DFT results

9R-BaMnO3 was studied in r2SCAN+U, where its shear modulus equals 68 GPa and its modulus of elasticity equals 170 GPa.

Within DFT-r2SCAN, tetragonal Nb4FeP in P4/mcc, #124 is found to have a shear modulus of 93 GPa and a modulus of elasticity of 240 GPa.

Within DFT-r2SCAN, cubic Mg3Fe20B6 in Fm-3m, #225 is found to have a shear modulus of 92 GPa and a modulus of elasticity of 235 GPa.

Within r2SCAN+rVV10, Cs3SbS3 in P213 is found to have a shear modulus of 6 GPa and a modulus of elasticity of 16 GPa.

cubic Tl3TaSe4 in I-43m, #217 was studied in r2SCAN+rVV10, where its shear modulus equals 8 GPa and its modulus of elasticity equals 21 GPa.

Mn3Al2Ge3O12 garnet was studied in r2SCAN+U, where its shear modulus equals 82 GPa and its modulus of elasticity equals 209 GPa.

Within r2SCAN+U, triclinic KMo2(P2O7)2 in P-1, #2 is found to have a shear modulus of 33 GPa and a modulus of elasticity of 85 GPa.

rhombohedral NaSbTe2 in R-3m, #166 was studied in DFT-r2SCAN, where its shear modulus equals 19 GPa and its modulus of elasticity equals 47 GPa.

Within DFT-r2SCAN, cubic Mg3Ru2 in P4_132, #213 is found to have a shear modulus of 55 GPa and a modulus of elasticity of 143 GPa.

Within DFT-PBEsol, orthorhombic Cr5Si in Cmmm, #65 is found to have a shear modulus of 145 GPa and a modulus of elasticity of 368 GPa.

cubic TiFe in Pm-3m, #221 was studied in DFT-r2SCAN, where its shear modulus equals 117 GPa and its modulus of elasticity equals 295 GPa.

monoclinic CaV4O6 in P2_1/m, #11 was studied in r2SCAN+U, where its shear modulus equals 85 GPa and its modulus of elasticity equals 220 GPa.

Within r2SCAN+rVV10, tetragonal CuGa2AsTe2 in I-4m2, #119 is found to have a shear modulus of 33 GPa and a modulus of elasticity of 84 GPa.

monoclinic Ba2(O2)F2 in C2/m, #12 was studied in DFT-r2SCAN, where its shear modulus equals 30 GPa and its modulus of elasticity equals 78 GPa.

rhombohedral CaCN2 in R-3m, #166 was studied in DFT-r2SCAN, where its shear modulus equals 19 GPa and its modulus of elasticity equals 53 GPa.

Within DFT-r2SCAN, orthorhombic Sr2PtO3 in Immm, #71 is found to have a shear modulus of 64 GPa and a modulus of elasticity of 162 GPa.